amorphous SiO2 surface carrying 4.1 × 10¹⁴ OH/cm², band of the Hf-O stretch of OH bonded to Hf (one mode per cell) at the reacting site after the step (O)2HfCl2* + H2O → (O)2HfCl(OH)* + HCl (earlier: HfCl4 binds at O-H and loses Cl as HCl, then the grafted group loses Cl as HCl to another O-H), supercell cross-section 1.5 nm² | rev-vdW-DF2 (remark: one small patch, and a learned potential made the glass; the product may have lower forms) | ⟨d⟩ of the stretching bonds: 1.911 angstrom